DFT results

Formula	Space group	Case	Theory	Result
AlN	No. 186	O interstitial at the c-type screw TD, screw dislocation, b = [0001], line parallel to b, lowest-energy core configuration found, 1 defect per 10.0 Å of dislocation length	r²SCAN	d_min(O–X) in bulk, X = any neighboring atom, charge state 0 1.47 angstrom; Löwdin charge of O in the bulk, charge state 0 -0.52 e; relaxation volume in the bulk, charge state 0 9.0 Å3
SiC	F-43m	O on C's site at the C core of the 30° Shockley partial, Burgers vector 1/6⟨112⟩, line along ⟨110⟩, glide plane (111), core structure: glide set, with its core atoms paired along the line, one defect per 12.3 Å of line	r²SCAN	O nearest-neighbour distance at the dislocation core (q = +1) 1.81 angstrom; q_Löwdin(O) at the dislocation core, defect charge q = +1 -0.72 e; Hirshfeld μ(O), core site, charge state +1 0.01 μ_B; core-centre distance of the minimum-energy site, charge +1 0.6 angstrom; ΔV/V (Voronoi) of its most favorable site in the clean core (q = +1) -4.2 %